Simulation summary

Within r²SCAN, a neutral vacancy on the magnesium sublattice (site 2 of 4) in MgZnSe2 [#8] (32-atom simulation cell, with respect to the elemental phases) is found to have an E_form of 5.36 eV.

A (0001) film of Mg6Ir2Rh (about 8 Å thick (on the ordered crystal's own axes), with Hg for the outermost Mg) was studied in LDA, where its DOS near E_F (about ±0.2 eV) equals 0.453 states/eV per atom.

A neutral zirconium-on-hafnium antisite in HfZrSnN [#187] (32-atom simulation cell, with respect to the elemental phases) was studied in r2SCAN+rVV10+SOC (remark: doubtful: it includes the strain energy of another functional's geometry), where its E_form equals -0.27 eV.

Within r²SCAN, lutetium incorporated on the yttrium sublattice in MgYPt2P2 [#194] (1-in-6 replacement) is found to have a DOS near E_F (about ±0.4 eV) of 0.334 states/eV per atom.

Within PBEsol, nickel incorporated on the silicon sublattice in Mg2SiO4 [#164] (1-in-6 replacement) is found to have a substitution energy of 8.66 eV.

Within r2SCAN+rVV10, the (0001) surface of VRh3 [P63/mmc] (12.8 Å film) is found to have a surface energy σ of 2.90 J/m².

Within r2SCAN+D4, LaPTe (010) [#62] (film thickness 8.0 Å) is found to have a valence band maximum below the vacuum level of 4.54 eV.

Within BEEF-vdW, Nb5Mo4 (0001) [#164] (film thickness 8.3 Å) (remark: doubtful: it includes the strain energy of another functional's geometry) is found to have a surface energy σ of 2.68 J/m².

hexagonal delafossite YCuO2 was studied in GW (G0W0@r2SCAN), where its calculated largest energy gap near the Fermi level equals 3.709 eV and its calculated energy gap between occupied and unoccupied states equals 3.709 eV. Experimentally, YCuO2 (phase not stated) has an optical gap of 3.5 eV.

Within WC, Ba2LaAu [#99] is found to have a DOS near E_F (about ±0.2 eV) of 1.250 states/eV per atom and an average Fermi velocity of 2.587 10⁵ m/s.

Within PBEsol, Sn substituting for In (10-fold site) in RhIn5 [I4/mcm] (1 in 20) is found to have a substitution energy of 0.06 eV.

Within HSE06, Ti3TaIn2C2 [#156] is found to have a DOS near E_F (about ±0.2 eV) of 0.257 states/eV per atom.

HfTi3Cr2Si4 [#38] was studied in HSE06, where its DOS near E_F (about ±0.4 eV) equals 0.318 states/eV per atom.

A neutral vacancy on the indium sublattice (site 3 of 3) in a sheet of In7GaSe8 (32-atom simulation cell, with respect to the elemental phases) was studied in HSE06 (remark: doubtful: it includes the strain energy of another functional's geometry), where its E_form equals 2.89 eV.

CaHg2 (11-20) [#191] (film thickness 12.2 Å) was studied in HSEsol, where its calculated band gap equals 0.00 eV.

Within HSE06, Hf3ZrRh2 (110) [#123] (film thickness 4.6 Å) (remark: doubtful: it includes the strain energy of another functional's geometry) is found to have a surface energy σ of 1.61 J/m².